Calculated properties

Crystal, Case, Theory, Remark, Result
bond scission in CH3NH* yielding CH3N* + H* on Si-terminated HfSi(210) (axes chosen so that b < c < a), -, harmonic transition-state theory on rev-vdW-DF2, this method missed its lab check on barriers, "lg(k_fwd/s⁻¹) at 200 °C 6.6; lg(k_fwd/s⁻¹) at 300 °C 7.8; lg(k_fwd/s⁻¹) at 400 °C 8.6; log₁₀(k_−1/s⁻¹), reverse step, per site with θ = 1 for each reacting adsorbate, T = 300 °C 0.8"
conversion of surface-bound CH3OH to surface-bound CH2OH and one H adatom on Mo(321) with acac preadsorbed at an areal density of 1.8 nm⁻², "1.67 nm² cell, acac: acetylacetonate", harmonic transition-state theory on rev-vdW-DF2, this method missed its lab check on clean surfaces' barriers; the layer has a lower arrangement that the search missed, "lg(k_fwd/s⁻¹) at 200 °C 5.9; lg(k_fwd/s⁻¹) at 300 °C 7.1; lg(k_fwd/s⁻¹) at 400 °C 7.9; log₁₀(k_−1/s⁻¹), reverse step, per site with θ = 1 for each reacting adsorbate, T = 300 °C 0.7"
elementary step Nb(CH3)3Cl2(ads) + H(ads) → Nb(CH3)2Cl2(ads) + CH4(ads) on Si-terminated NbSi2(10-12) at a precoverage of 9.8 H nm⁻², 1.53 nm² surface supercell, harmonic transition-state theory on r²SCAN+rVV10//rev-vdW-DF2, "the same calculation in rev-vdW-DF2 missed its lab check on clean surfaces' barriers; the layer rearranges into a higher form than its reference, and a lower one may exist; may be too fast, as any rise to the separated fragments isn't counted", "log10 k_fwd (s⁻¹ per site, unit coverages) at 200 °C 8.5; log10 k_fwd (s⁻¹ per site, unit coverages) at 300 °C 9.4; log10 k_fwd (s⁻¹ per site, unit coverages) at 400 °C 10.0"
"loss of one H atom from adsorbed CH3CHCH to the Si/Ti-terminated Ti5Si3(0001) surface, leaving CH3CCH* and H*", -, harmonic transition-state theory on RPBE//rev-vdW-DF2, "the program warned about an electronic state; no saddle, as the path falls straight to the products", "lg(k_fwd/s⁻¹) at 200 °C 12.3; lg(k_fwd/s⁻¹) at 300 °C 12.3; lg(k_fwd/s⁻¹) at 400 °C 12.3; log₁₀(k_−1/s⁻¹), reverse step, per site with θ = 1 for each reacting adsorbate, T = 300 °C -3.7"
reaction CH2CH(CH2)O* + O* → CH2CH(CH)O* + OH* on the Pt(111) surface, -, harmonic transition-state theory on RPBE//rev-vdW-DF2, -, "log10 k_fwd (s⁻¹ per site, unit coverages) at 200 °C -0.3; log10 k_fwd (s⁻¹ per site, unit coverages) at 300 °C 2.0; log10 k_fwd (s⁻¹ per site, unit coverages) at 400 °C 3.7; log₁₀(k_−1/s⁻¹), reverse step, per site with θ = 1 for each reacting adsorbate, T = 300 °C 6.7"
the reaction SiH3Cl* → SiH3* + Cl* on Si-terminated TaSi2(10-12) precovered with 6.5 I per nm², 1.53 nm² cell, harmonic transition-state theory on RPBE//rev-vdW-DF2, "the surface itself rearranges; an adsorbed state may be short-lived; the barrier may be far too high, as the path may not begin at the reactant's lowest pose; the search may have missed a lower arrangement of the layer; the reactant is unbound in this method, so this means little", lg(k_fwd/s⁻¹) at 200 °C -18.9; lg(k_fwd/s⁻¹) at 300 °C -13.8; lg(k_fwd/s⁻¹) at 400 °C -10.3
the reaction SiHI2* → SiI2* + H* on Si-terminated Mo3Si(110) precovered with 4.4 Cl per nm², 1.35 nm² cell, harmonic transition-state theory on optB88-vdW//rev-vdW-DF2, "the same calculation in rev-vdW-DF2 missed its lab check on clean surfaces' barriers; the layer rearranges into a higher form than its reference, and a lower one may exist", lg(k_fwd/s⁻¹) at 200 °C 8.2; lg(k_fwd/s⁻¹) at 300 °C 9.1; lg(k_fwd/s⁻¹) at 400 °C 9.7
elementary step SiH2I2* → SiH2I* + I* on tetragonal MoSi2(112) (Si termination) with (CH3)3CN pre-adsorbed at 2.4 per nm², 1.65 nm² surface supercell, harmonic transition-state theory on rev-vdW-DF2, this method missed its lab check on clean surfaces' barriers, "lg(k_fwd/s⁻¹) at 200 °C 7.5; lg(k_fwd/s⁻¹) at 300 °C 8.3; lg(k_fwd/s⁻¹) at 400 °C 8.9; log₁₀(k_−1/s⁻¹), reverse step, per site with θ = 1 for each reacting adsorbate, T = 300 °C -0.1"
the reaction Rh(EtCp)(CO)2* → Rh(CO)2* + (EtCp)* on Rh(111) precovered with 1.3 (EtCp) per nm², 1.57 nm² cell, harmonic transition-state theory on optB88-vdW//rev-vdW-DF2, "the same calculation in rev-vdW-DF2 missed its lab check on clean surfaces' barriers; only an estimate, as no saddle converged; may be too fast, as any rise to the separated fragments isn't counted", "lg(k_fwd/s⁻¹) at 200 °C 0.8; lg(k_fwd/s⁻¹) at 300 °C 2.9; lg(k_fwd/s⁻¹) at 400 °C 4.3; log10 of the reactive sticking coefficient at 300 °C, neglecting site blocking by the layer 0.0"
reaction Ir(MeCp)(cod)* → Ir(cyclo[C(CH2)CHCHCHCH])(cod)* + H* on Ir(111) precovered with 5.6 NH per nm², "1.61 nm² cell, cod: 1,5-cyclooctadiene", harmonic transition-state theory on optB88-vdW//rev-vdW-DF2, "the same calculation in rev-vdW-DF2 missed its lab check on clean surfaces' barriers; the layer has a lower arrangement that the search missed; the barrier may be too high, as the path starts above the reactants' lowest state; the search may have missed a lower arrangement of the layer; may be too fast, as any rise to the separated fragments isn't counted", lg(k_fwd/s⁻¹) at 200 °C -0.7; lg(k_fwd/s⁻¹) at 300 °C 1.7; lg(k_fwd/s⁻¹) at 400 °C 3.3
the reaction RuCl4* + Al* → RuCl3* + AlCl* on Al-terminated RuAl(100) precovered with 14.9 Al per nm², 1.07 nm² cell, harmonic transition-state theory on r²SCAN+rVV10//rev-vdW-DF2, "the same calculation in rev-vdW-DF2 missed its lab check on clean surfaces' barriers; an adsorbed state may be short-lived; the layer is metastable; the barrier may be too low, as DFT didn't follow the whole path; only an estimate, as no saddle converged; may be too fast, as any rise to the separated fragments isn't counted; further bonds break past the saddle", "log10 k_fwd (s⁻¹ per site, unit coverages) at 200 °C 2.4; log10 k_fwd (s⁻¹ per site, unit coverages) at 300 °C 4.2; log10 k_fwd (s⁻¹ per site, unit coverages) at 400 °C 5.6"
surface reaction CH3C(CH)NCHCH(a) → CH3CCH(a) + CHCHN(a) on NiSi(010) terminated by both Ni and Si atoms (cell with b < a < c), -, harmonic transition-state theory on rev-vdW-DF2, this method missed its lab check on barriers, "lg(k_fwd/s⁻¹) at 200 °C 0.9; lg(k_fwd/s⁻¹) at 300 °C 2.9; lg(k_fwd/s⁻¹) at 400 °C 4.4; log₁₀(k_−1/s⁻¹), reverse step, per site with θ = 1 for each reacting adsorbate, T = 300 °C 1.2"
dissociation of adsorbed SiHCl3 into adsorbed SiHCl2 and Cl on CO-precovered Co/Si-terminated CoSi(100) (3.4 CO/nm²), 1.17 nm² surface supercell, harmonic transition-state theory on optB88-vdW//rev-vdW-DF2, "the same calculation in rev-vdW-DF2 missed its lab check on clean surfaces' barriers; an adsorbed state may be short-lived; only an estimate, as no saddle converged", lg(k_fwd/s⁻¹) at 200 °C 9.3; lg(k_fwd/s⁻¹) at 300 °C 9.9; lg(k_fwd/s⁻¹) at 400 °C 10.3
CH3CH(CH3)OH(ads) → CH3C(CH3)OH(ads) + H(ads) on Ru(0001) with 0.6 nm⁻² of preadsorbed para-cymene, "1.59 nm² cell, cymene: p-cymene", harmonic transition-state theory on optB88-vdW//rev-vdW-DF2, "the same calculation in rev-vdW-DF2 missed its lab check on clean surfaces' barriers; may be too fast, as any rise to the separated fragments isn't counted", lg(k_fwd/s⁻¹) at 200 °C 3.8; lg(k_fwd/s⁻¹) at 300 °C 5.3; lg(k_fwd/s⁻¹) at 400 °C 6.4
reaction Al(C2H5)2(hfac)* → Al(C2H5)2* + hfac* on Al/Cu-terminated η2-CuAl(001) (axes b < c < a), hfac: hexafluoroacetylacetonate, harmonic transition-state theory on rev-vdW-DF2, "this method missed its lab check on barriers; a lower path, on which other bonds change too, may exist; only an estimate, as no saddle converged", "lg(k_fwd/s⁻¹) at 200 °C -3.9; lg(k_fwd/s⁻¹) at 300 °C -0.8; lg(k_fwd/s⁻¹) at 400 °C 1.4; log₁₀(k_−1/s⁻¹), reverse step, per site with θ = 1 for each reacting adsorbate, T = 300 °C 4.3; log10 of the reaction probability per gas-surface collision at 300 °C 0.0"
Ni(iPr-amd)2* → Ni(CH3CH(CH2)NC(CH3)NCH(CH3)CH3)(iPr-amd)* + H* on Al/Ni-terminated NiAl(110) with 2.4 CH3 per nm² preadsorbed, "1.64 nm² cell, iPr-amd: N,N'-diisopropylacetamidinate", harmonic transition-state theory on RPBE//rev-vdW-DF2, "DFT didn't follow the whole path; may be too fast, as any rise to the separated fragments isn't counted; the reactant is unbound in this method, so this means little", lg(k_fwd/s⁻¹) at 200 °C 2.9; lg(k_fwd/s⁻¹) at 300 °C 4.7; lg(k_fwd/s⁻¹) at 400 °C 6.1